Computed values

r2SCAN gives La₃RuZn₂ (space group P4/mmm, no. 123) (-1.6% biaxial strain parallel to (001)) an electronic DOS in a window of about ±0.2 eV centered on the Fermi energy of 0.941 states/eV per atom, a strain energy of 2.812 meV/atom and an avg. in-plane stress (+ = tension) of -1.145 GPa.
LDA gives Heusler NbNi₂Sn an electronic DOS in a window of about ±0.2 eV centered on the Fermi energy of 0.580 states/eV per atom and a mean Fermi speed of 4.010 10⁵ m/s.